| formula | case | functional | remark | shortest adsorbate–surface S–Ti distance [angstrom] |
|---|---|---|---|---|
| H2S adsorbed on bare TiN(111), ending in Ti | coverage 1.08 per nm², intact | vdW-DF2 | at best metastable, as a reacted form is lower in r2SCAN+rVV10 | 2.52 |